RbRe2O2F9 (P2/c)
functional: r2SCAN+rVV10
hole mass within layers: 16 m_e
hole density of states mass: 14 m_e
effective density of valence states at 300 K: 1.3e+21 per cm³
distance to the next valence band of its spin: 0.02 eV
distance to the valence top of the other spin: 0.02 eV